Computed values

Within DFT-PBE, a (010)-oriented surface of orthorhombic MnV3 (Cmmm, No. 65) (thickness t = 6.4 Å) (remark: doubtful) is found to have a density of states within about 0.2 eV of the Fermi level of 1.446 states/eV per atom.